First-principles data

formula	symmetry	system	theory	(0001) out-of-plane strain [%]
VAl	P-6m2	+3% biaxial strain in the (0001) plane	PBEsol	-1.276
Ge$_{2}$InSbTe$_{5}$	P$\bar{3}$m1	+0.8% biaxial strain in the (0001) plane	rev-vdW-DF2	-0.861
ZnSnO3	R32	-1.2% biaxial strain in the (0001) plane	PBE	0.996
TaTiN2	P-6	+0.75% biaxial strain in the (0001) plane	PBEsol	-0.322
ClLiNNb	P$\bar{6}$m2	+0.8% biaxial strain in the (0001) plane	PBE+D3(BJ)	-0.171
trigonal selenium	P3$_{2}$21	+0.8% biaxial strain in the (0001) plane	PBE+D3(BJ)	-0.427
CaO$_{3}$Sr$_{2}$	P$\bar{3}$m1	+2.4% biaxial strain in the (0001) plane	PBE	-1.422
ordered Ga$_{0.4}$In$_{0.2}$Al$_{0.4}$N	R3m	+2% biaxial strain in the (0001) plane	LDA	-0.679
AsGa$_{6}$N$_{5}$	P31m	+1.2% biaxial strain in the (0001) plane	PBEsol	-0.585
Al$_{2}$Ga$_{3}$InN$_{6}$	P3m1	+1.2% biaxial strain in the (0001) plane	PBE	-0.613
barium hexafluorostannate	R$\bar{3}$	+1.5% biaxial strain in the (0001) plane	r2SCAN	-0.392
AlGaO$_{3}$	R3	+1% biaxial strain in the (0001) plane	PBEsol	-0.605
Co$_{3}$Ge$_{4}$Ni	R3	+1.6% biaxial strain in the (0001) plane	PBEsol	-1.167
NbSeTe	P3m1	+0.75% biaxial strain in the (0001) plane	PBE+D3(BJ)	-0.331
hexagonal niobium disilicide	-	-3.6% biaxial strain in the (0001) plane	r2SCAN	1.474
Ge$_{6}$Si$_{3}$Sn$_{5}$	R3m	-1.5% biaxial strain in the (0001) plane	PBEsol	0.684
Li$_{2}$NbO$_{6}$Os	R3	-1.6% biaxial strain in the (0001) plane	PBE	1.299
Cl$_{6}$LaPr	P$\bar{6}$	+1.6% biaxial strain in the (0001) plane	PBEsol	-1.341
ordered Sn$_{0.5}$Si$_{4.5}$C	P3	-2% biaxial strain in the (0001) plane	PBE	0.743
C$_{5}$Ti$_{8}$	R$\bar{3}$m	-1.5% biaxial strain in the (0001) plane	PBE	0.807
LaO$_{6}$Y$_{3}$	R3	-0.5% biaxial strain in the (0001) plane	PBEsol	0.578
GaIn$_{2}$P$_{3}$	P3m1	+2% biaxial strain in the (0001) plane	PBE	-1.020
FeGe$_{2}$Mn	P6/mmm	-0.5% biaxial strain in the (0001) plane	LDA	0.264
Li2TaNbO6	R-3	-4.5% biaxial strain in the (0001) plane	PBEsol	3.373